{"formula": "WC", "sg": "P-6m2", "case": "WC-type structure, in compression along [2-1-10], other stresses relaxed", "xc": "r2SCAN", "true compressive stress at 0.8% compression [GPa]": 5.31, "true compressive stress at 2% compression [GPa]": 13.9, "true compressive stress at 4% compression [GPa]": 30.1, "true compressive stress at 6% compression [GPa]": 48.5, "true compressive stress at 8% compression [GPa]": 69.9, "true compressive stress at 10% compression [GPa]": 94.5}
{"formula": "RuSi", "sg": "Pm-3m, no. 221", "case": "under uniaxial compression along [110], all other stress components relaxed", "xc": "PBEsol", "true compressive stress at 0.8% compression [GPa]": 2.02, "true compressive stress at 2% compression [GPa]": 5.56, "true compressive stress at 4% compression [GPa]": 12.8, "true compressive stress at 6% compression [GPa]": 20.8, "true compressive stress at 8% compression [GPa]": 29.4}